Crystal, Space group, Case, Method, Remark, Result
Ruddlesden-Popper Ca2SnO4, -, stress-free, DFT-PBEsol, not checked against measurements, energy relative to 1 perovskite CaSnO3 + 1 rock-salt CaO 75.2 meV per formula unit
Al-doped rutile TiO2 with 2 Al replacing Ti and 1 O vacancy per 16 formula units, -, "lowest arrangement found, (001) film at 0% biaxial strain, space group Fmm2", r2SCAN+rVV10, not checked against measurements, mean bond length of Al 1.901 Å; shortest bond of Al 1.865 Å; effective coordination number of Al 5.9; largest displacement of Al from its ideal site 0.07 Å; mean bond length of Ti 1.936 Å; shortest bond of Ti 1.752 Å
"a-InGaZnO4 (low density, 5.53 g/cc)", -, "Ga atom (bonded to 4 O; 3.87 Å from the defect) at an O vacancy (charge +2; the missing O was bonded to 1 In and 2 Ga; nearest metals In at 2.3 Å, Ga at 2.5 Å, Zn at 2.9 Å, Ga at 3.1 Å and Ga at 3.5 Å)", HSE06 on r2SCAN geometries, such values missed their lab check; a learned potential made the glass, quadrupole coupling C_Q of ⁷¹Ga 12.2 MHz
cubic Cu, "Fm-3m, #225", "adsorbed atomic F on the (100) surface, surface: vicinal (9 -1 1), unreconstructed, step direction: [011], terrace width: 11.4 Å, coverage: 1 F per 7.6 Å of step, site: terrace center, Cu neighbors: 2 (terrace)", RPBE on rescaled PBEsol geometries, not checked against measurements, energy relative to its best terrace site 0.00 eV
hafnon (HfSiO4), -, "F atom occupying an O lattice site, charge +1, atom: Si with 3 O at 1.59 Å and 1 F at 1.68 Å, 1.7 Å from the defect", PBEsol ΔSCF on r2SCAN geometries, such values missed their lab check; the frozen core may make Si's shifts 10 to 20% too large, core-level Si 2p binding-energy shift (relative to the perfect crystal) 1.23 eV
amorphous Si3N4 with 4.3 NH2 and 4.3 NH per nm², -, "reaction [C11H19O2]* + Mo(CO)6 → [C11H19O2]Mo(CO)5* + CO at a full inhibitor layer of 2,2,6,6-tetramethyl-3,5-heptanedione (enol) (bound by Hthd + NH2* → C11H19O2* + NH3; 1.7 per nm²), less one molecule per cell,, 1.16 nm² cell", optB88-vdW//r2SCAN+rVV10, not checked against measurements; its edge-sharing tetrahedra may be unusually reactive; one patch of a glass that a learned potential made; the reference layer relaxed to a lower form; the slab has a lower form, transition-state energy (relative to the separated reactants) 0.75 eV; activation barrier (from the adsorbed state) 1.60 eV; reaction energy (from the separated reactants to the adsorbed products) 0.16 eV; reaction energy (from the separated reactants to the separated products) 0.52 eV
an isolated pair of neutral Rb and In atoms, -, "lowest electronic state found, positive if the In end is positive", scalar-relativistic r2SCAN, -, dipole moment (1.3 Å apart) -6.71 D; dipole moment (1.4 Å apart) -7.07 D; dipole moment (1.5 Å apart) -7.31 D; dipole moment (1.6 Å apart) -7.46 D; dipole moment (1.8 Å apart) -7.56 D; dipole moment (2 Å apart) -7.56 D
the aqueous cleavage of the Si-O bond of SiF3-OSiF3 (a cluster model of SiO2) by HF, -, "3 further explicit waters, etchant at 1 mol/L, associative path", PBE0-D3(BJ)/SMD//B3LYP-D4, this method missed its lab check, "Gibbs energy of the reactant complex relative to the separated reactants (25 °C) 29.0 kJ/mol; Gibbs energy of the first transition state relative to the separated reactants (Si-F forms and 2 H transfers, 25 °C) 30.9 kJ/mol; Gibbs energy of the first intermediate relative to the separated reactants (adduct, 25 °C) -11.6 kJ/mol; Gibbs energy of the second transition state relative to the separated reactants (Si-O forms, 25 °C) 4.9 kJ/mol; Gibbs energy of the second intermediate relative to the separated reactants (adduct, 25 °C) 5.2 kJ/mol; Gibbs energy of the product complex relative to the separated reactants (25 °C) 5.3 kJ/mol"
dissociation of [Ru(C2H3N3)(H2O)5]³⁺ into [Ru(C2H3N3)(OH)(H2O)4]²⁺ and H⁺ in water, -, "ligand, in any protonation state: 1,2,4-triazole", LC-ωPBE-D3(BJ)/SMD//B3LYP-D4 with no outer waters and a literature proton hydration energy, the same calculation in ωB97M-V/SMD missed its lab check; the method's mean absolute error on like measurements is 4.1 log units, pKa at 25 °C -3.5
I atom elimination from PO2I upon gas-phase electron capture to leave the PO2⁻ anion, -, -, CCSD(T)//ωB97X-D3(BJ), not checked against measurements, thermochemical threshold energy at 0 K -1.26 eV
clean α-Al2O3(0001) surface, -, "ordered monolayer of the carboxylic acid C13H26O2 (R-COOH → RCOO* + H*, R = dodecyl, H* on a surface anion), coverage 2.56 molecules nm⁻², 1 per surface cell", r2SCAN+rVV10 on rev-vdW-DF2 geometries, not checked against measurements, "reaction energy per molecule (from the uncoated surface and the gas, negative if favourable) -3.13 eV"
"GaCl3 adsorbed on Si(100)-(2×1), with one Cl on each dimer atom", -, "coverage 0.85 per nm², intact", HSE06-D3//r2SCAN+rVV10, "not checked against measurements; counts from the monomer, though the vapour can be largely dimers", adsorption energy (negative if bound) -0.48 eV
cubic ScAl3, "Pm-3m, #221", "free-standing 1.18 nm thick (111) film, 5-atomic-layer slab, ordered Cl adsorption on the top side at a coverage of 3.5 × 10¹⁴ atoms/cm², conduction along [1-21] at 300 K", DFT-r2SCAN, not checked against measurements, ballistic conductance per width (Fermi level shifted by -0.2 eV) 5.15 G₀/nm; ballistic conductance per width (Fermi level shifted by -0.1 eV) 3.98 G₀/nm; ballistic conductance per width (Fermi level shifted by +0.1 eV) 4.31 G₀/nm; ballistic conductance per width (Fermi level shifted by +0.2 eV) 4.63 G₀/nm
C penetration into Pd(100), -, "carbon coverage 1.6 nm⁻², from the most favorable site on the surface to the most favorable one at most 2.15 Å beneath it", r2SCAN+rVV10 + harmonic transition-state theory on rescaled rev-vdW-DF2 geometries and vibrations, -, log10 of the rate constant in s⁻¹ (200 °C) -2.3; log10 of the rate constant in s⁻¹ (300 °C) 0.4; log10 of the rate constant in s⁻¹ (400 °C) 2.2
amorphous In-Ga-Zn oxide (In:Ga:Zn = 3:1:2), -, "Zn atom (neighbours O at 1.93, 1.97 and 1.98 Å; nearest metal In at 3.01 Å; 1.7 Å from the defect) at an O vacancy (charge +1; the missing O was bonded to 3 In and 1 Zn; nearest metals Zn at 1.7 Å, In at 2.1 Å, In at 2.4 Å, In at 2.7 Å and In at 3.4 Å)", LAK on r2SCAN geometries, not checked against measurements; a learned potential made the glass; it may ionize in a larger cell; the isotropic part lacks core polarization; this form is never the stable one in HSE06, isotropic ⁶⁷Zn hyperfine coupling 76.0 MHz; principal ⁶⁷Zn hyperfine value (smallest in size) 68.7 MHz; principal ⁶⁷Zn hyperfine value (middle in size) 69.6 MHz; principal ⁶⁷Zn hyperfine value (largest in size) 89.5 MHz
isolated neutral Ar–I diatomic system, -, "lowest state identified, spin-unrestricted SCF", scalar-relativistic r2SCAN, -, expectation value of S² (2 Å apart) 0.75; expectation value of S² (2.2 Å apart) 0.75; expectation value of S² (2.4 Å apart) 0.75; expectation value of S² (2.6 Å apart) 0.75; expectation value of S² (2.8 Å apart) 0.75; expectation value of S² (3 Å apart) 0.75
Si DB with Si_2O backbonding near the interface of ZrO2/SiO2/Si(001), -, "0.5 Å deep in Si, interface 4, bottom Si(001)/SiO2 interface", DFT-HSE06, one site in one model; this method failed its lab check, vertical level above valence band of Si (charge +1 to 0) 0.77 eV; relaxation energy after the vertical transition (charge +1 to 0) 0.52 eV; mass-weighted displacement ΔQ between the charge states (+1/0) 3.3 amu^½ Å
"hydroxylated α-cristobalite SiO2(101) (single silanols, 4.9 OH/nm²)", -, "band of the Mo-O stretch of O bonded to Mo and Si (mixed with the Si-O stretch of O bonded to Mo and Si; one mode per cell) at the reacting site after the step O-MoCl4* + NH3 → O-MoCl3(NH2)* + HCl (earlier: MoCl5 binds at O-H and loses Cl as HCl), cell area 1.6 nm²", rev-vdW-DF2, the product may have lower forms, mean length of the stretching bonds 1.816 Å
Si adatom on Ru/Si-terminated Pnma Ru2Si(010), -, "ideal, unreconstructed surface", RPBE + transition-state theory with r2SCAN vibrations, the same calculation in r2SCAN missed its lab check on pure metals' adatoms; this ideal face wouldn't be stable in equilibrium, log10 of the defect's own diffusion coefficient in cm²/s at 300 °C (along [100]) -7.1
GaN, -, "native N interstitial next to an Al atom occupying a Ga lattice site, charge +2, spin 1/2, about C1 symmetry, nucleus: Ga with 4 N at 1.94 to 1.96 Å, 3.95 Å from the atom with the most spin", DD-PBE0 on HSE06 geometries, the isotropic part lacks core polarization, isotropic ⁶⁹Ga hyperfine coupling a -7.70 MHz; axial ⁶⁹Ga hyperfine coupling b (A∥ = a + 2b) 0.49 MHz
t-Hf0.5Zr0.5O2:Er (P42/nmc) with 6.25% Er on the cation sublattice and 1.56% charge-compensating V_O on the O sublattice, -, "in-plane cell vectors of the polar phase's (111) plane scaled by +2% biaxial strain, own orientation of lowest energy, one special quasi-random Hf15Zr15Er2O63 cell", r2SCAN+rVV10, "not checked against measurements; the tetragonal cell is distorted, and is tetragonal only on average", mean optical permittivity 4.83
WOF3_ads → WF3_ads + O_ads on silicon-terminated tetragonal WSi2(112), -, -, harmonic transition-state theory on r2SCAN+rVV10//rev-vdW-DF2, the same calculation in rev-vdW-DF2 missed its lab check on barriers; the surface itself rearranges; a much lower path may exist, "log10 of the backward rate constant in s⁻¹ (300 °C, per site at unit coverages) 4.6"
gaseous SiH2(NEtMe), -, name: (ethylmethylamido)dihydridosilicon, B2GP-PLYP-D3(BJ)//ωB97X-D3(BJ), not checked against measurements, vertical ionization energy 6.89 eV; adiabatic ionization energy 6.13 eV; vertical electron affinity 0.25 eV; adiabatic electron affinity 0.99 eV; anion vertical detachment energy 1.82 eV
wurtzite Zn0.67Mg0.33O with 8.33% Sr on the cation sublattice, -, "unstressed, one Zn28Mg16Sr4O48 SQS, uniform polarity inversion across the flat-layer hexagonal state", DFT (LDA), not checked against measurements, "switching barrier 68.4 meV per formula unit; energy of the reversed state relative to the start, with the dopants left in place 1.3 meV per formula unit; spontaneous polarization (half the charge switched along c) 79.1 μC/cm²"